Calculated properties

- InGaNAs in Pmm2, #25, neutral As monovacancy (V_As), 32-atom cell, from the pure elements: PBEsol formation energy -0.56 eV
- Si3CGe2 in Cm, #8, neutral Si monovacancy (V_Si) (site 3 of 3), 36-atom cell, from the pure elements: LDA (remark: doubtful: it includes the strain energy of another functional's geometry) formation energy 3.17 eV
- RhPt2Cu8 in C2/m, #12, neutral interstitial C atom (C_i), 33-atom cell, from the pure elements: PBEsol formation energy 1.79 eV
- CrIr2Zn in P4/mmm, #123, neutral Ir monovacancy (V_Ir), 32-atom cell, from the pure elements: PBEsol formation energy 2.44 eV
- La2Y2O in P4/mmm, neutral O vacancy, 30-atom cell, from the pure elements: HSE06 (remark: doubtful: it includes the strain energy of another functional's geometry) formation energy 6.13 eV
- ZrTiPd2Cu2Al2 in P-4m2, #115, neutral Cu-on-Pd antisite defect (Cu_Pd), 32-atom cell, from the pure elements: PET-OMAD-S (machine-learned potential) formation energy 0.96 eV
- Ca3La5Se8 in R-3m, #166, neutral Ca monovacancy (V_Ca), 32-atom cell, from the pure elements: r²SCAN formation energy 1.85 eV
- Ta2Nb2TiC5 in R3m, #160, neutral Ta-on-Nb antisite defect (Ta_Nb) (site 1 of 2), 40-atom cell, from the pure elements: r²SCAN formation energy -0.11 eV
- Ga3AlNAs3 in Pm, #6, neutral Ga monovacancy (V_Ga) (site 2 of 3), 32-atom cell, from the pure elements: HSE06 (remark: doubtful: it includes the strain energy of another functional's geometry) formation energy 3.03 eV
- CaLa2Se4 in P2/m, #10, neutral Ca monovacancy (V_Ca), 28-atom cell, from the pure elements: MACE-MPA-0+D3(BJ) (machine-learned potential) formation energy 4.84 eV
- LaSnBi2 in P4/mmm, neutral Sn interstitial, 32-atom cell, from the pure elements: PBEsol (remark: doubtful: the cell, or its vacuum, may be too small for this result) formation energy 1.82 eV
- La3CrAlS7 in P6_3, #173, neutral S monovacancy (V_S) (site 3 of 3), 24-atom cell, from the pure elements: SCAN+rVV10 (remark: doubtful: it includes the strain energy of another functional's geometry) formation energy 4.00 eV
- Pd2Ni2AgIn5 in P3m1, neutral Ni vacancy (site 2 of 2), 30-atom cell, from the pure elements: BEEF-vdW formation energy 0.34 eV
- Sn2Te3 in R-3m, #166, neutral Te monovacancy (V_Te) (3-fold site), 35-atom cell, Sn-rich: PET-MAD-S 1.6 (machine-learned potential) (remark: doubtful: it includes the strain energy of another functional's geometry) formation energy 0.69 eV
- Pt7Ag5 in Pmm2, neutral Pt vacancy (site 2 of 5), 36-atom cell, Pt-rich: OFR2 (remark: doubtful: it includes the strain energy of another functional's geometry) formation energy 1.02 eV
- Sr2Au7Zn in P-4m2, neutral Au vacancy (site 4 of 5), 30-atom cell, from the pure elements: HSE06 (remark: doubtful: it includes the strain energy of another functional's geometry) formation energy 0.59 eV
- ZnTiNb2O8 in P2, #3, neutral Nb monovacancy (V_Nb) (4-fold site), 24-atom cell, from the pure elements: HSE06 (remark: doubtful: it includes the strain energy of another functional's geometry) formation energy 17.38 eV
- TiMo2TaSi4 in Pmm2, neutral Si vacancy (next to 2 Mo, 6 Si, 2 Ta and 2 Ti), 32-atom cell, from the pure elements: BLYP (remark: doubtful: it includes the strain energy of another functional's geometry) formation energy 0.65 eV
- NiCu15 in P-6m2, #187, neutral Cu monovacancy (V_Cu) (site 3 of 5), 48-atom cell, Cu-rich: r²SCAN formation energy 1.33 eV
- Zr2TaS6, neutral S vacancy (next to 2 Ta and 1 Zr) in a sheet, 27-atom cell, from the pure elements: PET-MAD-S 1.6 (machine-learned potential) formation energy 2.70 eV
- Mg2GeSi2O8 in C2/m, #12, neutral Ge-on-Si antisite defect (Ge_Si), 26-atom cell, from the pure elements: HSE06 formation energy 3.30 eV
- PbHfO3 in R3m, neutral O vacancy, 35-atom cell, from the pure elements: PBEsol formation energy 5.15 eV
- Engel's salt (KMgH9C2O10), neutral H monovacancy (V_H) (site 1 of 5), 46-atom cell, from the pure elements: r²SCAN formation energy 2.65 eV
- Ga4PAs3 in Cm, #8, neutral As-on-P antisite defect (As_P) (site 1 of 2), 32-atom cell, from the pure elements: LDA (remark: doubtful: it includes the strain energy of another functional's geometry) formation energy 0.09 eV
- In4Ga2PAs5 in Pm, #6, neutral As-on-Ga antisite defect (As_Ga) (site 1 of 2), 24-atom cell, from the pure elements: r²SCAN formation energy 2.14 eV
- Ga4BAs4Sb in R3m, #160, neutral Sb-on-As antisite defect (Sb_As) (site 3 of 4), 40-atom cell, from the pure elements: PBEsol formation energy 0.73 eV
- PdCuGaO4 in Imma, #74, neutral Pd monovacancy (V_Pd), 28-atom cell, from the pure elements: SevenNet-0+D3(BJ) (machine-learned potential) formation energy 1.61 eV
- CaRuGa2 in R-3m, neutral Ru vacancy, 32-atom cell, from the pure elements: PET-MAD-S 1.6 (machine-learned potential) formation energy 1.07 eV
- Ti4SnTe8 in R-3m, #166, neutral interstitial C atom (C_i), 26-atom cell, from the pure elements: r2SCAN+D3(BJ) (remark: doubtful: it includes the strain energy of another functional's geometry) formation energy 1.00 eV
- NbWIr2 in Pmmm, neutral W vacancy, 32-atom cell, from the pure elements: PET-MAD-S 1.6 (machine-learned potential) formation energy 2.42 eV
- BaLaNO in R3m, neutral Li interstitial, 28-atom cell, from the pure elements: PBEsol formation energy 0.82 eV
- Ga2O3 in R3m, neutral O vacancy (site 2 of 3), 35-atom cell, Ga-rich: PBEsol formation energy 0.34 eV